| Compound | Symmetry | System | Functional | Remark | Result |
|---|---|---|---|---|---|
| alpha-quartz SiO2 | P3221 | As on Si's site next to interstitial O, charge 0, spin 1/2, about C1 symmetry, nucleus: Si with 4 O at 1.61 to 1.62 Å, 3.02 Å from the atom with the most spin | r2SCAN on HSE06 geometries | - | spin-up minus spin-down electron count in the atom's Voronoi cell 0.000 electrons |
| amorphous In-Zn-O with In:Zn = 1:2 | - | In atom (neighbours O at 2.07, 2.14, 2.17 and 2.33 Å; nearest metal Zn at 3.01 Å; 2.53 Å from the defect) at an O vacancy (charge +1; the missing O was bonded to 1 In and 3 Zn; nearest metals Zn at 1.9 Å, Zn at 2.5 Å, In at 2.5 Å, Zn at 2.7 Å and Zn at 3.0 Å) | DFT-r2SCAN | a learned potential made the glass; this form is never the stable one in HSE06 | local s spin magnetization inside the PAW sphere 0.058 electrons; n_p↑ − n_p↓ within the atomic PAW sphere 0.049 electrons; d component of the site-projected spin magnetisation (PAW sphere) 0.006 electrons |
| IrTe2 | C2/m | r2SCAN structure, axes b < c < a | r2SCAN+SOC | - | ρλ product (constant mean free path, from the direction-averaged conductivity) 58.5 ×10⁻¹⁶ Ω m² |
| C15b Laves phase MgCu4Sn | - | r2SCAN structure | r2SCAN+SOC | - | Sharvin conductance per unit area through the (001) plane 0.312 ×10¹⁵ S/m²; Sharvin conductance per unit area through the (110) plane 0.328 ×10¹⁵ S/m²; Sharvin conductance per unit area through the (111) plane 0.314 ×10¹⁵ S/m² |
| reaction Ta(N(CH3)2)2N* → Ta(N(CH3)2)2* + N* on N-terminated ε-TaN(10-11) | - | - | RPBE//rev-vdW-DF2 | this method puts whole depositions too far uphill | reaction energy E_rxn, non-interacting separate adsorbates 1.18 eV |
| Si3Ge (P-4m2) doped with gallium to 7.5×10²⁰ cm⁻³ (2.08% of the silicon sites) | - | ordered alloy, periodic array of neutral dopants, site beside 2 Si and 2 Ge, at the undoped r2SCAN lattice, site symmetry mm2, no spin-orbit coupling | LAK on r2SCAN geometries | not checked against measurements; another form is close in energy, and other methods may prefer it | E_V − E_F 0.259 eV; conduction band minimum relative to the Fermi level 1.125 eV |
| hydroxylated α-Al2O3(0001), with 15.3 bridging OH per nm² | - | surface O atom (bonded to 2 Al, and to N of the adsorbate; accepting an H bond from O; 0.1 Å below the adsorbate-free surface's top heavy atom) beside reacted NH (turned into NH2 (with H from the slab, on O)), coverage 0.73 per nm² | PBEsol ΔSCF on r2SCAN+rVV10 geometries | other products may be lower | O 1s XPS binding energy referred to the vacuum level of the surface before adsorption and calibrated to a single measured peak 536.26 eV; XPS chemical shift of O 1s from the substrate component 1.92 eV |
| IrAl | Pm-3m | slip by 1/2[1-11] on (110), under 2% tensile biaxial strain in the plane | RPBE on r2SCAN geometries | not checked against measurements; the energy rises all the way to the end | unstable SFE with out-of-plane relaxation only 1401 mJ/m² |
| amorphous In-Ga oxide (In:Ga = 3:1) | - | In atom (bonded to 6 O at 2.03 to 2.56 Å), defect-free, quenched sample 2 | DFT-r2SCAN | such values missed their lab check, which had only other elements; a learned potential made the glass | quadrupole coupling constant C_Q of ¹¹⁵In -206 MHz; asymmetry parameter η of the electric field gradient tensor 0.49 |
| SiI3N(C(CH3)(NCH3))(CH3) adsorbed on Si-terminated MnP-type RhSi(011) (axes b < a < c) | - | - | detailed balance with unit sticking on optB88-vdW//rev-vdW-DF2 | the same calculation in rev-vdW-DF2 missed its lab check on binding energies; a lower, chelated state may have been missed | common logarithm of the desorption rate coefficient k_des in s⁻¹ at 200 °C 3.4; common logarithm of the desorption rate coefficient k_des in s⁻¹ at 300 °C 6.4; common logarithm of the desorption rate coefficient k_des in s⁻¹ at 400 °C 8.4 |
| MFM capacitor at V = 0 (film: Pca21 Hf0.5Zr0.5O2 (001), both electrodes: Mo (110)) | - | 8 cation planes thick, ordered alloy, bcc Mo strained to fit the film, abrupt single-domain model, polarization counted from cubic fluorite, with Al in place of all the outermost cations and 1/2 O removed for each outermost cation at its top interface, polarized away from the top interface | PBEsol on r2SCAN+rVV10 geometries | not checked against measurements | change in the top electron barrier on going from the stoichiometric to the off-stoichiometric interface 1.03 eV |
| wurtzite ZnO alloyed with Li and Ga at 8.33% and 8.33% of the cation sites, respectively | - | stress-free, one quasi-random Zn40Li4Ga4O48 cell, lowest unconstrained path found for polarization reversal in 48 formula units | DFT-r2SCAN | not checked against measurements | activation barrier for ferroelectric switching 48.8 meV per formula unit |
| (100)-oriented cubic Ni-Al compound NiAl surface | Pm-3m, #221 | outer planes as cut: Al/Ni/Al/Ni at depths of 0.0/1.4/2.9/4.3 Å | optB88-vdW//rev-vdW-DF2 | not checked against measurements | surface energy (at mid-range chemical potentials) 2.1 J/m2 |
| r-TiO2 (rutile phase) | - | (001) film strained 50% of the way to the lattice of RuO2, space group P42/mnm, the ideal rutile cell's axes a ≤ b | DFT (LDA) | the same calculation in r2SCAN+rVV10 missed its lab check; r2SCAN+rVV10 missed a lab check of how strain shifts anatase's soft mode; undoped rutile TiO2 comes out much too soft | soft-mode frequency ω_s in the a direction 147 cm-1; soft-mode frequency (E ∥ b) 147 cm-1; frequency of the soft mode polarized along c 146 cm-1; soft-mode fraction of the ionic dielectric constant along a 0.95; soft-mode fraction of the ionic dielectric constant along b 0.95; proportion of the ionic dielectric response along c arising from the soft phonon 1 |
| reorganized form of the bare monoclinic HfO2 (001) facet after removal of 5.7 O/nm² and addition of 2 Br in place of each | - | 1.05 nm² cell | r2SCAN+rVV10 | a rebuilt layer, which a real surface needn't reach | mean Bader charge of lifted surface Hf bonded to 3 Br from the added atoms, before modification 2.63 e; mean Bader charge after the modification, lifted surface Hf bonded to 3 Br of the added atoms 2.43 e |
| atomic chlorine adsorbed as a layer on N/Ti-terminated TiN(100) | - | 1.07 nm² cell | rev-vdW-DF2 | - | WF at 0.9 per nm² 4.11 eV; average QTAIM (Bader) charge per adsorbate at 0.9 nm⁻² -0.68 e; WF at 3.7 per nm² 5.66 eV; average QTAIM (Bader) charge per adsorbate at 3.7 nm⁻² -0.57 e; WF at 5.6 per nm² 6.08 eV; average QTAIM (Bader) charge per adsorbate at 5.6 nm⁻² -0.53 e |
| InGaZnO4 (R3m) with Lu on 25% of the Ga sites (3.1×10²¹ cm⁻³) | - | crystal with Ga and Zn in separate layers, periodic array of neutral dopants, at the undoped r2SCAN lattice, no spin-orbit coupling | DFT-r2SCAN | not checked against measurements | no. of free carriers per dopant (host conduction or valence band) 0.00 |
| the aqueous cleavage of the Si-O bond of Si(OH)3-OZr(OH)3 (a cluster model of a silicate of Zr) by OH⁻ | - | 3 further explicit waters, etchant at 1 mol/L, associative path | LC-ωPBE-D3(BJ)/SMD//B3LYP-D4 | this method missed its lab check; includes the metal's uptake of water; the metal may hold too few waters; forms with a further bridge, which can be much lower, were left out | Gibbs free energy of association of the separated reactants into the reactant complex at 25 °C -63.1 kJ/mol; first transition-state free energy referenced to the reactants at infinite separation (silicon–oxygen bond formation, 25 °C) 14.2 kJ/mol; Gibbs free energy at 25 °C of adduct intermediate Int1 referenced to the infinitely separated reactants 4.1 kJ/mol; G_rel of intermediate 2 (adduct, 25 °C, reference: reactants at infinite separation) -22.0 kJ/mol; TS3 free energy vs. free reactants (Si-O bond rupture, 25 °C) -4.2 kJ/mol; G_rel of the product complex (25 °C, reference: infinitely separated reactants) -44.6 kJ/mol |
| CCH2CH2CCCHCHC* fragmentation step giving CCH2CH2C* + CCHCHC* on an Ir(111) slab | - | - | harmonic transition-state theory on rev-vdW-DF2 | this method missed its lab check on barriers | log10(k_f/s⁻¹) at 200 °C -2.4; log10(k_f/s⁻¹) at 300 °C 0.3; log10(k_f/s⁻¹) at 400 °C 2.3; log10 of the reverse rate constant in s⁻¹ at 300 °C, per site at unit coverages -3.2 |
| a single Pt adatom at a B step (with a triangular microfacet) of Cu(111) | - | - | DFT-PBEsol | the same calculation in r2SCAN+rVV10 missed its lab check on barriers; the adatom is metastable, as it's lower once it enters or rearranges the surface | upper-terrace diffusion barrier (hopping) 0.043 eV; diffusion barrier for hopping along the lower step edge 0.550 eV; activation energy for hopping down over the step edge, starting at the upper edge 0.988 eV; Schwoebel barrier for hopping over the step edge (descent saddle less terrace saddle) 0.811 eV; descent saddle-point energy for the exchange mechanism, relative to the upper-edge adsorption site 0.024 eV; additional step-edge barrier for exchange descent, taken as descent saddle energy minus terrace saddle energy -0.153 eV |
| SiF3CH3 adspecies on the Si termination of CoSi2(111) | - | - | detailed balance with unit sticking on rev-vdW-DF2 | this method missed its lab check on binding energies | common logarithm of the desorption rate coefficient k_des in s⁻¹ at 200 °C 13.0; common logarithm of the desorption rate coefficient k_des in s⁻¹ at 300 °C 13.3; common logarithm of the desorption rate coefficient k_des in s⁻¹ at 400 °C 13.5 |
| amorphous AlOF | - | ligand transfer F* + AlCl(CH3)2 → Cl* + AlF(CH3)2, which hands Cl to a top Al atom (originally bonded to 4 F and 2 O), 1.39 nm² cell | r2SCAN+rVV10 | not checked against measurements; one site of one small amorphous model; the starting site has a lower form | binding energy of the reactant on the surface before reaction (negative if bound) -1.72 eV; overall reaction energy, separated reactants to separated products 0.25 eV; reaction energy from the separated reactants to the adsorbed products, before desorption -1.99 eV; reaction energy of the product desorption step 2.23 eV; energy of reaction from isolated reactants to desorbed products, with the surface in its most stable structure found 0.12 eV |
| one F atom replacing one O atom in a-InGaZnO4 | - | at an O site originally bonded to Ga at 1.82 Å, Zn at 2.01 Å, In at 2.11 Å, Fermi level at the conduction band minimum, against ½F2 and ½O2 | DFT-HSE06 | a learned potential made the glass; not checked against measurements; one site in one model | E_f (q = +1) -0.59 eV |
| gas-phase dissociation Si(nPr)Cl → Si(nPr) + Cl | - | - | CCSD(T)//ωB97X-D3(BJ) | not checked against measurements | energy required to break the bond at T = 0 K 4.49 eV |
| amorphous oxide with a metal composition of In:Ga:Zn = 4:2:3 | - | O atom (bonded to 1 In, 2 Ga and 1 Zn; 2.31 Å from the defect) at interstitial H (charge -1; as H on metal; nearest metals Ga at 1.8 Å, In at 1.8 Å, Zn at 2.5 Å, In at 2.8 Å and Ga at 2.8 Å) | DFT-r2SCAN | such values missed their lab check; a learned potential made the glass; usually not the lowest form at this charge | C_Q(¹⁷O) -2.25 MHz; asymmetry parameter η of the electric field gradient tensor 0.39 |
| melt-quenched TaN film of about 20 Å thickness between two fcc Cu(111) crystals | - | the lowest in energy of 3 small samples, listed from the bottom up, close-packed rows parallel, the two leads aligned | DFT-PBEsol | the same calculation in r2SCAN missed its lab check; a learned potential made the glass | W_sep,rigid at the weakest cut 2.84 J/m2; relaxed W_sep at the weakest rigid cut 1.96 J/m2; rigid work of adhesion of the bottom Cu/TaN interface 2.84 J/m2; rigid work of separation between the TaN and the upper Cu 3.45 J/m2 |
| [Fe(H2P2O7)(H2O)4]+ in water | - | octahedral, sextet, ligand bound by 2 phosphoryl O, protonated at phosphoryl O ×2; ligand, in any protonation state: pyrophosphate | ωB97M-V/SMD//B3LYP-D4 with no outer waters | - | HOMO energy level (E_HOMO) -11.146 eV; lowest virtual orbital energy ε_L (possibly a diffuse state) -1.941 eV; solvation free energy (continuum model) -432.6 kJ/mol; dipole moment about the center of mass 22.57 D |
| Sb single atom on divacancy-defective freestanding h-BN monolayer | - | where it lands, in a periodic sheet of 70 atoms | r2SCAN+rVV10 | - | HOMO energy relative to the vacuum level on the atom's side -4.55 eV; absolute LUMO level on the vacuum scale, atom side -3.30 eV |
| reaction Ru(C2H5)Cp(CO)2* + H* → Ru(C2H5)(CO)2* + CpH* on Ru(0001) | - | - | harmonic transition-state theory on rev-vdW-DF2 | this method missed its lab check on barriers; only an estimate, as no saddle converged | log10 of the forward reaction rate per site in s⁻¹ at unit coverages and 200 °C 4.8; log10 of the forward reaction rate per site in s⁻¹ at unit coverages and 300 °C 6.5; log10 of the forward reaction rate per site in s⁻¹ at unit coverages and 400 °C 7.8; log10 of the reverse rate constant in s⁻¹ at 300 °C, per site at unit coverages 0.5 |
| Si0.5Ge0.5(100)-(2×1), with one H on each dimer atom, then modified (added HF: 3.3 per nm²) | - | recoil ejection of GeH2 from the surface, kick along the outward normal to the group GeH2 as a whole, which has 2 Ge-Si bonds to the surface and whose Ge lies 3.16 Å below the highest atom, 1.22 nm² cell at 0 K, one trajectory after a recoil of 6.368 eV | r2SCAN molecular dynamics | - | maximum retarding force on the recoiling GeH2 fragment 3.56 eV/Å; height gain of the GeH2 at peak restoring force 1.18 Å; ejection angle from the surface normal as the GeH2 clears the surface 29 °; translational kinetic energy of GeH2 parallel to the surface at the moment of escape 0.02 eV; internal (rotational + vibrational) kinetic energy of the ejected GeH2 as it comes clear 0.02 eV; slab kinetic energy as GeH2 clears the surface 1.56 eV |
| charge-compensated Ba-doped tetragonal HfO2 (P42/nmc) with Ba on 3.12% of cation sites and vacancies on 1.56% of O sites | - | clamped to the polar phase's (001) plane at 0% biaxial strain, in its own lowest orientation, one quasi-random Hf31BaO63 cell | DFT-r2SCAN | the same calculation in r2SCAN+rVV10 missed its lab check; the tetragonal cell is distorted, and is tetragonal only on average | relative energy (polar Pca2_1 film = 0) 76.2 meV per formula unit |
| 4H-SiC | P63mc | Ni on Si's site, on the hexagonal site of Si, net spin 3 μB at charge -1 and 2 μB at charge -2 | HISS | this method missed its lab check | (-/2-) thermodynamic transition level above the valence band edge 2.36 eV; (-/2-) thermodynamic transition level below the conduction band edge 1.32 eV |